DFT results

Crystal; Symmetry; System; Theory; Remark; Result
M-yttrium niobate; -; Te_Nb, 1 out of 8; DD-RSH-CAM; -; "theoretical E_LUMO − E_HOMO 2.764 eV; net magnetic moment of the simulation cell (spin only) 1 μ_B; maximum local spin moment 0.228 μ_B"
tetragonal Ca₂LaZn₃; P4/mmm; (110) surface, 10.2 Å thick layer; PET-MAD-S 1.6 (machine-learned potential); -; surface formation energy 0.76 J/m^2
tetragonal Zn₅SeTe₄; I4̄m2; -; DFT-PBEsol; -; "theoretical widest DOS gap near the Fermi level EF 1.091 eV; theoretical E_LUMO − E_HOMO 1.091 eV"
tetragonal Ti₂TaNbRu₂Al₁₀; I4/mmm; -; TPSS; -; "electronic DOS in a window of about ±0.4 eV centered on the Fermi energy 0.645 states/eV per atom; mixing energy relative to TiTaRuAl₅ and TiNbRuAl₅ in the P4/mmm structure -0.138 meV atom⁻¹"
orthorhombic NaCdAs; Pnma; (001) surface, 4.0 Å thick layer; DFT (LDA); -; ionization potential (IP) 3.36 eV
C11b Ti₂Pd; -; Hf_Ti, 1 out of 18; DFT-r2SCAN; -; ΔE_sub 0.10 eV
monoclinic InAl₃P₂As₂; Cm; (010) surface, 8.0 Å thick layer; N12-SX; -; electron affinity (EA) 3.86 eV
rhombohedral Fe₃Ir; R3̄m; (0001) surface, 5.1 Å thick layer; DFT (LDA); -; magnetic moment per atom 1.90 μ_B/atom
Be3CdZn3S7; R3m; neutral Be vacancy (site 1 of 3), 42-atom cell, from the pure elements; SevenNet-l3i5 (machine-learned potential); -; energy of formation 4.16 eV
orthorhombic BaMg₂Au; Cmcm; (001) surface, 12.6 Å thick layer; PBEsol+D3; -; vacuum work function 3.22 eV
tetragonal LaPdCuSn₂; P4/nmm; -; rev-vdW-DF2; -; electronic DOS in a window of about ±0.2 eV centered on the Fermi energy 0.420 states/eV per atom
cubic Li₂MgIr; P4̄3m; Cd_Mg (next to 4 Ir, 4 Li and 6 Mg), 1 out of 8; DFT-r2SCAN; -; electronic DOS in a window of about ±0.4 eV centered on the Fermi energy 0.316 states/eV per atom
orthorhombic Mg₂Ag₂BiSb; Imma; -; r²SCAN+D3(BJ); -; mean atomic volume 22.3 Å³ per atom
alpha-NbPd₃; -; W_Nb, 1 out of 9; DFT-HSE06; -; electronic DOS in a window of about ±0.4 eV centered on the Fermi energy 0.368 states/eV per atom
trigonal platinum monoboride (PtB); P3̄m1; (112̄0) surface, 6.1 Å thick layer; PET-OMat-S (machine-learned potential); -; surface formation energy 1.54 J/m^2
orthorhombic Ca₂C₃; Pnnm; -; TASK; -; conduction-band effective mass 0.70 m0
BaFe2H6; -; (10-11) film, about 9 Å thick (on the ordered crystal's own axes), with F for the outermost H; DFT-PBEsol; -; magnetic moment per atom 0.61 μ_B/atom
tetragonal Ti₆CuZn; P4/mmm; V_Ti⁰ (next to 2 Cu, 8 Ti and 2 Zn), supercell size: 32 atoms, reference: pure elements; DFT-HSE06; doubtful: it includes the strain energy of another functional's geometry; energy of formation 1.67 eV
tetragonal Zr₂PdNiCu₂In₂; P4̄m2; -; DFT-HSE06; -; electronic DOS in a window of about ±0.4 eV centered on the Fermi energy 0.307 states/eV per atom
rhombohedral CdInAsS; R3m; (112̄0) surface, 10.6 Å thick layer; HISS; -; electron affinity (EA) 3.92 eV
cubic Rb₂MnI₆; Fm3̄m; I_Mn⁰, supercell size: 36 atoms; DFT-r2SCAN; -; "net magnetic moment of the simulation cell (spin only) 10 μ_B; maximum local spin moment 4.021 μ_B"
hexagonal NaLiTe; P6̄2m; Bi_Te (next to 6 Li and 3 Na), 5.56% Bi doping; AK13; -; "net magnetic moment of the simulation cell (spin only) 1 μ_B; maximum local spin moment 0.331 μ_B"
ZrAgAl; I4mm; -; optPBE-vdW; -; "electronic DOS in a window of about ±0.2 eV centered on the Fermi energy 0.477 states/eV per atom; Fermi velocity averaged over the Fermi surface 4.453 10⁵ m/s"
tetragonal Mg₄LaIr₂; P4₂/mnm; (100) surface, 8.4 Å thick layer; PET-OMat-S (machine-learned potential); -; surface formation energy 1.18 J/m^2